Simulation summary

1. N_Ru in the outermost atomic layer of Ru(10-10), N displaced from the lattice site after relaxation: rev-vdW-DF2 (remark: metastable, as the impurity lies lower away from the site) height of N above the clean surface's top atoms 0.92 Å, displacement of N from the lattice site 2.15 Å, distance from N to the nearest Ru 1.81 Å, Bader charge of N -0.70 e, largest displacement of a host atom 0.17 Å
2. N incorporated at one Si lattice site in the surface plane of NiSi(010) with mixed Ni–Si termination, b < a < c setting, N relaxes off-site: rev-vdW-DF2 (remark: a host atom moved far off its site; metastable, as a structure with a displaced host atom lies lower) height of N above the clean surface's top atoms -0.03 Å, displacement of N from the lattice site 2.22 Å, distance from N to the nearest Si 1.72 Å, distance from N to the nearest Ni 1.80 Å, Bader charge of N -1.40 e, largest displacement of a host atom 1.24 Å
3. surface-bound atomic nitrogen on rhodium (110), most favorable site, 1.6 N atoms nm⁻²: rev-vdW-DF2 height of N above the clean surface's top atoms 1.23 Å, distance from N to the nearest Rh 1.80 Å, Bader charge of N -0.59 e
4. one nitrogen atom incorporated on the silicon sublattice in the outermost plane of the silicon-terminated (111) face of NiSi2, N displaced from the lattice site after relaxation: rev-vdW-DF2 height of N above the clean surface's top atoms -0.78 Å, displacement of N from the lattice site 0.94 Å, distance from N to the nearest Si 1.82 Å, distance from N to the nearest Ni 2.06 Å, Bader charge of N -1.72 e, largest displacement of a host atom 0.63 Å
5. transition state for diffusion of N into the Si-terminated tetragonal MoSi2(112) surface, between the most favorable on-surface site and the most favorable site in the first 2.15 Å below the surface, 1.2 N atoms/nm²: rev-vdW-DF2 height of N above the clean surface's top atoms -0.39 Å, distance from N to the nearest Si 1.71 Å, Bader charge of N -1.92 e
6. N in place of one Ti atom 1.3 Å below the Al-terminated Al3Ti(110) surface, N relaxes off the site: rev-vdW-DF2 (remark: metastable, as a structure with a displaced host atom lies lower) height of N above the clean surface's top atoms -2.56 Å, displacement of N from the lattice site 1.89 Å, distance from N to the nearest Al 1.94 Å, distance from N to the nearest Ti 2.00 Å, Bader charge of N -2.30 e, largest displacement of a host atom 0.30 Å
7. single N_Al defect 2.8 Å beneath the Al-terminated RuAl(100) surface, N displaced from the lattice site after relaxation: rev-vdW-DF2 height of N above the clean surface's top atoms -4.08 Å, displacement of N from the lattice site 1.26 Å, distance from N to the nearest Al 1.98 Å, distance from N to the nearest Ru 2.02 Å, Bader charge of N -1.15 e, largest displacement of a host atom 0.26 Å
8. subsurface N interstitial at the Al-terminated Al3Ta(110) surface, N coverage of 1.4 atoms/nm², most favorable site at most 2.15 Å beneath the surface: rev-vdW-DF2 height of N above the clean surface's top atoms -2.57 Å, distance from N to the nearest Al 1.99 Å, distance from N to the nearest Ta 2.03 Å, Bader charge of N -2.22 e
9. N substituting for one W atom at a depth of 3.1 Å in Si-terminated tetragonal WSi2(112), N displaced from the lattice site after relaxation: rev-vdW-DF2 (remark: metastable, as a structure with a displaced host atom lies lower) height of N above the clean surface's top atoms -2.08 Å, displacement of N from the lattice site 1.46 Å, distance from N to the nearest Si 1.77 Å, Bader charge of N -2.34 e, largest displacement of a host atom 0.53 Å
10. N_Ti in Ti5Si3(0001) (Si/Ti-terminated, site depth 0.2 Å), N displaced from the lattice site after relaxation: rev-vdW-DF2 height of N above the clean surface's top atoms -1.46 Å, displacement of N from the lattice site 2.31 Å, distance from N to the nearest Ti 2.02 Å, Bader charge of N -1.60 e, largest displacement of a host atom 0.39 Å
11. subsurface interstitial N under the ferromagnetic Co(0001) surface, N in its lowest-energy position at 2.15–4.3 Å depth, 2.1 atoms nm⁻²: rev-vdW-DF2 height of N above the clean surface's top atoms -2.91 Å, distance from N to the nearest Co 1.84 Å, Bader charge of N -1.06 e, change in the slab's magnetic moment -1.6 μB
12. N_Ni in NiAl(110) (Al/Ni-terminated, site depth 4.2 Å), N displaced from the lattice site after relaxation: rev-vdW-DF2 height of N above the clean surface's top atoms -3.26 Å, displacement of N from the lattice site 1.30 Å, distance from N to the nearest Ni 1.93 Å, distance from N to the nearest Al 1.94 Å, Bader charge of N -2.18 e, largest displacement of a host atom 0.38 Å
13. nitrogen interstitial in the subsurface region of Cu(100), N coverage of 1.7 atoms/nm², most favorable site at most 2.15 Å beneath the surface: rev-vdW-DF2 height of N above the clean surface's top atoms -1.64 Å, distance from N to the nearest Cu 1.92 Å, Bader charge of N -1.09 e
14. transition-state structure for N diffusing into TaSi2(10-12) (Si termination), between the most favorable on-surface site and the most favorable site in the first 2.15 Å below the surface, 1.0 N atoms/nm²: rev-vdW-DF2 height of N above the clean surface's top atoms -1.07 Å, distance from N to the nearest Si 1.71 Å, distance from N to the nearest Ta 2.04 Å, Bader charge of N -1.77 e
15. N absorbed interstitially just beneath the IrAl(110) surface with Al/Ir termination, N in its lowest-energy position at 2.15–4.3 Å depth, 2.0 atoms nm⁻²: rev-vdW-DF2 (remark: a whole plane shifted sideways, so it may depend on the slab's size) height of N above the clean surface's top atoms -2.96 Å, distance from N to the nearest Al 1.89 Å, distance from N to the nearest Ir 1.99 Å, Bader charge of N -1.72 e
16. nitrogen interstitial in the subsurface region of W(110), N coverage 5.3 atoms/nm² (3 per cell), most weakly bound atom at its most stable subsurface site within 2.15 Å of the surface, the rest staying adsorbed: rev-vdW-DF2 height of N above the clean surface's top atoms -0.82 Å, distance from N to the nearest W 1.93 Å, distance from N to the nearest other N of the layer 2.88 Å, Bader charge of N -1.48 e
17. atomic N on the Si-terminated IrSi(011) surface, axes b < a < c, 1.3 N atoms/nm², most stable site: rev-vdW-DF2 height of N above the clean surface's top atoms 0.60 Å, distance from N to the nearest Si 1.76 Å, distance from N to the nearest Ir 2.02 Å, Bader charge of N -1.24 e
18. subsurface interstitial N under the Ta(110) surface, 1.6 N atoms/nm², most stable site up to 2.15 Å deep: rev-vdW-DF2 height of N above the clean surface's top atoms -0.99 Å, distance from N to the nearest Ta 2.00 Å, Bader charge of N -1.69 e
19. N-doped Mo(110) (one substitutional dopant, site 2.1 Å below the surface), N displaced from the lattice site after relaxation: rev-vdW-DF2 height of N above the clean surface's top atoms -1.13 Å, displacement of N from the lattice site 1.46 Å, distance from N to the nearest Mo 2.04 Å, Bader charge of N -1.30 e, largest displacement of a host atom 0.42 Å
20. transition state for diffusion of N into the Al-terminated θ-CuAl2(001) surface, between the most favorable on-surface site and the most favorable site in the first 2.15 Å below the surface, 1.4 N atoms/nm²: rev-vdW-DF2 height of N above the clean surface's top atoms -0.80 Å, distance from N to the nearest Al 1.84 Å, distance from N to the nearest Cu 2.15 Å, Bader charge of N -2.20 e
21. saddle-point configuration for an inward N hop at the Pt(111) surface, N coverage 4.2 nm⁻² (2 per cell), least strongly bound atom between its lowest-energy surface and subsurface (depth ≤ 2.15 Å) sites, others stay on the surface: rev-vdW-DF2 height of N above the clean surface's top atoms 0.20 Å, distance from N to the nearest Pt 1.88 Å, distance from N to the nearest other N of the layer 4.37 Å, Bader charge of N -0.63 e
22. subsurface interstitial N under the Si-terminated ZrSi2(021) surface, axes c < a < b, 1.6 N atoms/nm², most stable site up to 2.58 Å deep: rev-vdW-DF2 (remark: a host atom moved far off its site) height of N above the clean surface's top atoms -0.62 Å, distance from N to the nearest Si 1.80 Å, Bader charge of N -2.04 e
23. N_Sc in Al3Sc(111) (Al/Sc-terminated, site depth 4.9 Å), N displaced from the lattice site after relaxation: rev-vdW-DF2 height of N above the clean surface's top atoms -3.75 Å, displacement of N from the lattice site 2.01 Å, distance from N to the nearest Al 1.98 Å, distance from N to the nearest Sc 2.17 Å, Bader charge of N -2.49 e, largest displacement of a host atom 0.14 Å
24. surface-bound atomic nitrogen on iridium (111), adsorbate density 5.2 N nm⁻² (3/cell), lowest-energy position of the weakest-bound atom, remaining adsorbates on the surface: rev-vdW-DF2 (remark: metastable, as a structure with two adatoms bonded lies lower) height of N above the clean surface's top atoms 1.21 Å, distance from N to the nearest Ir 1.97 Å, distance from N to the nearest other N of the layer 4.73 Å, Bader charge of N -0.65 e